Simulation summary

| Formula | Case | Method | Remark | a [Å] | b [Å] | c lattice parameter [Å] |
|---|---|---|---|---|---|---|
| polar orthorhombic ZrO₂ (space group Pca2_1) with 6.25% of the cations replaced by Ca and 12.5% by Ta | zero pressure, one Zr₂₆Ta₄Ca₂O₆₄ SQS | r²SCAN | not checked against measurements | 5.285 | 5.063 | 5.108 |
| polar orthorhombic ZrO₂ (space group Pca2_1) with 12.5% of the cations replaced by La and 6.25% by W | zero pressure, one Zr₂₆La₄W₂O₆₄ SQS | r²SCAN | not checked against measurements | 5.374 | 5.153 | 5.172 |